Simulation summary

rutile SnO2 (P42/mnm, no. 136), Sn-site Hg, charge 0, spin 1, about D2h symmetry, nucleus: O with 2 Sn at 2.04 Å and 1 Hg at 2.13 Å, 2.13 Å from the atom with the most spin, mean of 2 alike | HSE06 | ¹⁷O hyperfine coupling (A_xx + A_yy + A_zz)/3: -36.4 MHz | ¹⁷O anisotropic hfi parameter (A∥ − a)/2: -17.6 MHz | ¹⁷O C_Q: 8.53 MHz | η_Q: 0.57 | spin-up minus spin-down electron count in the atom's Voronoi cell: 0.206 electrons | s contribution to the site's PAW-sphere spin magnetisation: 0.010 electrons